Task: estimate the G0W0@r2SCAN, with spin-orbit coupling where it matters, at 300 K result for SrIn2AsP (#164).
Answer: DOS mass of holes m_dh from G0W0 quasiparticle bands 0.26 m_e

Q: What does G0W0@r2SCAN, with spin-orbit coupling where it matters, at 300 K give for GeB4O7 (#31) (start: r²SCAN, carriers: holes)?
A: The DOS mass of holes m_dh from G0W0 quasiparticle bands is 2.31 m_e.

Task: estimate the G0W0@r2SCAN, with spin-orbit coupling where it matters, at 300 K result for PbNb2O6 (Pbcn) (start: r²SCAN, carriers: holes).
Answer: DOS mass of holes m_dh from G0W0 quasiparticle bands 2.20 m_e

Task: estimate the G0W0@r2SCAN, with spin-orbit coupling where it matters, at 300 K result for Ga2GeTe (#26) (start: r²SCAN, carriers: holes).
Answer: DOS mass of holes m_dh from G0W0 quasiparticle bands 0.33 m_e

Task: estimate the G0W0@r2SCAN, with spin-orbit coupling where it matters, at 300 K result for rutile GeO2 (P42/mnm).
Answer: DOS mass of holes m_dh from G0W0 quasiparticle bands 1.44 m_e

Q: What does G0W0@r2SCAN, with spin-orbit coupling where it matters, at 300 K give for HZO (#115)?
A: The DOS mass of holes m_dh from G0W0 quasiparticle bands is 8.17 m_e.

Task: estimate the G0W0@r2SCAN, with spin-orbit coupling where it matters, at 300 K result for silicon carbide (#61).
Answer: DOS mass of holes m_dh from G0W0 quasiparticle bands 0.90 m_e